Calculated properties

Calculations on BiGaO2S (#99) with DFT (LDA) yield a lowest zone-center optical phonon frequency (negative if imaginary) of 116.6 cm⁻¹.

With DFT-PBEsol, we obtain for Y2NS (#194) a lowest zone-center optical phonon frequency (negative if imaginary) of 91.28 cm⁻¹, a phonon-limited in-plane resistivity ρab at 300 K of 18.97 micro-ohm cm, a 300 K lattice-scattering resistivity along c of 118.5 micro-ohm cm, a λe-ph of 0.365 and an electron mean free path at 300 K of 6.812 nm.

With DFT (LDA), we obtain for AuAgCl6 (R-3) (-0.5% biaxial strain in the (0001) plane) a lowest zone-center optical phonon frequency (negative if imaginary) of 52.36 cm⁻¹.

With optPBE-vdW, we obtain for InSbS4 (#10) (uniaxial strain ∥ [010]: -1.5%, transverse dimensions constant) a lowest zone-center optical phonon frequency (negative if imaginary) of 66.66 cm⁻¹.

Calculations on TiRh2Al3 (P4/mmm) with DFT-PBEsol yield a lowest zone-center optical phonon frequency (negative if imaginary) of 116.5 cm⁻¹.

With DFT-PBEsol, we obtain for Nb5Ru (P4/mmm) (+1.6% uniaxial strain along [100], other dimensions held) a lowest zone-center optical phonon frequency (negative if imaginary) of 76.47 cm⁻¹.

Calculations on Cr6PdPtN2 (#225) with DFT-PBEsol yield a lowest zone-center optical phonon frequency (negative if imaginary) of -83.92 cm⁻¹.

Calculations on Al4NP2As (#8) with DFT (r2SCAN) yield a lowest zone-center optical phonon frequency (negative if imaginary) of 103.0 cm⁻¹.